We ran PET-OMat-S (machine-learned potential) on ZrSi₃O₈ in Cmmm (on the lattice of GeSi3O8) and found that its softest optical mode frequency at q = 0 (negative if unstable) is -112.5 cm⁻¹.
We ran PBE on ordered In₀.₅Ga₀.₅Te in P4/mmm and found that its softest optical mode frequency at q = 0 (negative if unstable) is 34.68 cm⁻¹.
When AuGaPAs in Pmm2 is calculated with PET-OMat-S (machine-learned potential), the softest optical mode frequency at q = 0 (negative if unstable) is 60.08 cm⁻¹.
We ran PET-OMAD-S (machine-learned potential) on Ta₃WC₂N₂ in Cm and found that its softest optical mode frequency at q = 0 (negative if unstable) is 141.8 cm⁻¹.
When GeSi₅ in I4̄m2 (-0.75% biaxial strain in the (001) plane) is calculated with GFN1-xTB (tight binding), the softest optical mode frequency at q = 0 (negative if unstable) is 94.78 cm⁻¹.
When ordered Mg₀.₇₅Zn₀.₂₅O in Cm is calculated with PBE, the softest optical mode frequency at q = 0 (negative if unstable) is 128.0 cm⁻¹, the one-third of the trace of the high-frequency dielectric tensor is 3.315 and the long-wavelength index of refraction (isotropic average) is 1.821.
We ran PBE on zinc-blende GaBi in F-43m (-3% biaxial strain in the (110) plane) and found that its softest optical mode frequency at q = 0 (negative if unstable) is 174.3 cm⁻¹.
We ran PET-MAD-S 1.6 (machine-learned potential) on TaSbO₅ in Pm and found that its softest optical mode frequency at q = 0 (negative if unstable) is 59.78 cm⁻¹.